Q: What does DFT (PBEsol) give for MoCrB (Fmmm)?
A: The magnetic moment is 0.0 μB per atom.

Task: estimate the DFT (r2SCAN) result for LaCo6Ni6B6 (R-3m).
Answer: density 7.97 g/cm³, energy above competing phases 6 meV/atom, cohesive energy 5.44 eV/atom and states at Fermi level 0.57 per eV per atom